NaLa(CN2)2 [I422] / an estimate of Ce³⁺'s light (r2SCAN+U ΔSCF and a learned potential's force constants, scaled to measurement) / est. Ce(III) 5d-to-4f transition energy in emission: 2.98 eV
IrLaSrH$_{6}$Te [P2/m, #10] / DFT (r2SCAN) / D$_{calc}$: 6.19 g cm⁻³ / formation energy with respect to competing phases: -10 meV atom⁻¹ / crystal binding energy relative to isolated atoms: 3.82 eV/atom
Sn$_{2}$BeMgP$_{4}$ [I-4, #82] / hybrid DFT (HSE06) / calculated bandgap: 1.90 eV
CuSi2BN4 [Pmn21] / hybrid DFT (HSE06) / mean atomic volume: 8.5 Å³/atom